Calculated properties

| Formula | Theory | Remark | Result |
|---|---|---|---|
| cubic NaBr(100)/cubic Cu3TaTe4(100) interface | r2SCAN+rVV10 with HSE06 band edges | - | valence band offset (NaBr relative to Cu3TaTe4) -2.43 eV; conduction band offset (NaBr relative to Cu3TaTe4) 1.27 eV |
| Ir(001) on NaTaO3(001) (orthorhombic perovskite structure) | r2SCAN+rVV10 | this method failed a lab check: a work of adhesion's change between two substrates | interfacial work of separation 1.61 J m⁻²; work of adhesion (capped at twice the metal surface energy) 1.61 J m⁻²; Young contact angle θY 123 degrees |
| cubic SrTiO3(110) on orthorhombic V2MoO8(010) | r2SCAN+rVV10 | - | minimum atom–atom distance between film and substrate 1.77 angstrom; interfacial dipole -1.19 eV |
| hexagonal TaSi2(10-10) on tetragonal TiH2(101) | r2SCAN+rVV10 | - | interfacial work of separation 2.30 J m⁻²; minimum atom–atom distance between film and substrate 1.85 angstrom; contact potential across the interface -0.323 eV |